surface reaction CNH₂_ads → NH₂_ads + C_ads over Ru(0001) | non-spin-polarized r²SCAN+rVV10//rev-vdW-DF2 (remark: the same calculation in rev-vdW-DF2 missed its lab check; these minima needn't be the lowest) | forward activation energy from the local minimum immediately preceding the transition state: 1.429 eV | reverse activation barrier from the local minimum immediately after the transition state: 1.537 eV
the reaction CH3C(C)(CH3)NH2* → CH3C(C)CH3* + NH2* on Ir(111) | non-spin-polarized r²SCAN+rVV10//rev-vdW-DF2 in VASP (remark: the same calculation in rev-vdW-DF2 missed its lab check; these minima needn't be the lowest) | forward activation energy from the local minimum immediately preceding the transition state: 0.955 eV | reverse activation barrier from the local minimum immediately after the transition state: 0.661 eV
bond scission of adsorbed CH₃Cl that gives CH₃* and Cl* on molybdenum (321) | non-spin-polarized r²SCAN+rVV10//rev-vdW-DF2 (remark: the same calculation in rev-vdW-DF2 missed its lab check; these minima needn't be the lowest) | forward activation energy from the local minimum immediately preceding the transition state: 0.226 eV | reverse activation barrier from the local minimum immediately after the transition state: 2.923 eV
reaction AlH3(N(CH3)3)* → AlH2(N(CH3)3)* + H* on IrAl(110) | non-spin-polarized r²SCAN+rVV10//rev-vdW-DF2 in VASP (remark: the same calculation in rev-vdW-DF2 missed its lab check; these minima needn't be the lowest) | forward activation energy from the local minimum immediately preceding the transition state: 0.180 eV | reverse activation barrier from the local minimum immediately after the transition state: 0.012 eV